Calculated properties

* LiCeSn2 in Cmcm: r2SCAN size of the spin moment per cerium atom with spin-orbit interaction included 1.07 μ_B
* Mn2WV3 in P4/mmm, No. 123: r2SCAN size of the spin moment per manganese atom with spin-orbit interaction included 2.74 μ_B
* eta-carbide Co6W6C: r2SCAN size of the spin moment per cobalt atom with spin-orbit interaction included 1.64 μ_B, total spin moment (SOC included) 9.60 μB per formula unit
* PaHg2Cl5 in I4/mmm, No. 139: r2SCAN+rVV10 size of the spin moment per protactinium atom with spin-orbit interaction included 0.42 μ_B, total spin moment (SOC included) 0.45 μB per formula unit